Calculated properties

[DFT (PBEsol)] Cd3Sc, thin (0001)-oriented layer, about 7 Å thick, with mercury in place of the outermost cadmium (remark: doubtful): D(E) averaged from about 0.2 eV below to about 0.2 eV above E_F = 0.569 states/eV per atom
[DFT (PBEsol)] SnSb, (001) film, about 9 Å thick, with Ga for the outermost Sn: D(E) averaged from about 0.2 eV below to about 0.2 eV above E_F = 0.569 states/eV per atom
[DFT (PBEsol)] WC-type tantalum(III) nitride(11-20) surface, 4.4 Å thick film: D(E) averaged from about 0.2 eV below to about 0.2 eV above E_F = 1.001 states/eV per atom
[DFT (PBE)] orthorhombic MnNbB2 (Amm2, no. 38): D(E) averaged from about 0.2 eV below to about 0.2 eV above E_F = 0.555 states/eV per atom, mean Fermi speed = 2.946 10⁵ m/s, spin polarisation near the Fermi level = 36.17 %, largest on-site spin moment = 1.937 Bohr magnetons
[vdW-DF-C09] WTiO4 (Cmmm), (010) surface, 3.5 Å film: D(E) averaged from about 0.2 eV below to about 0.2 eV above E_F = 0.743 states/eV per atom
[r2SCAN+rVV10] L10 NiPd(110) surface, 5.6 Å thick film: D(E) averaged from about 0.2 eV below to about 0.2 eV above E_F = 1.152 states/eV per atom, spin polarisation near the Fermi level = -80.85 %, largest on-site spin moment = 1.051 Bohr magnetons
[DFT (PBEsol)] monoclinic MoW (C2/m, no. 12): D(E) averaged from about 0.2 eV below to about 0.2 eV above E_F = 0.526 states/eV per atom
[DFT (PBE)] tetragonal Fe2RbAs2 (I4/mmm, no. 139): D(E) averaged from about 0.2 eV below to about 0.2 eV above E_F = 0.789 states/eV per atom, spin polarisation near the Fermi level = -63.58 %, largest on-site spin moment = 0.960 Bohr magnetons
[DFT (PBE)] orthorhombic SnCuNi2(100) surface (Ama2, no. 40), 4.2 Å thick film (remark: doubtful): D(E) averaged from about 0.2 eV below to about 0.2 eV above E_F = 0.636 states/eV per atom
[AM05] Zn3Nb, thin (111)-oriented layer, about 9 Å thick, with silver in place of the outermost zinc: D(E) averaged from about 0.2 eV below to about 0.2 eV above E_F = 0.823 states/eV per atom
[DFT (PBEsol)] hexagonal PdCo(11-20) surface (P-6m2, no. 187), 9.3 Å thick film: D(E) averaged from about 0.2 eV below to about 0.2 eV above E_F = 1.223 states/eV per atom, spin polarisation near the Fermi level = -79.04 %, largest on-site spin moment = 2.048 Bohr magnetons
[DFT-LDA] orthorhombic TiNb(100) surface (Cmmm, no. 65), 4.8 Å thick film: D(E) averaged from about 0.2 eV below to about 0.2 eV above E_F = 1.476 states/eV per atom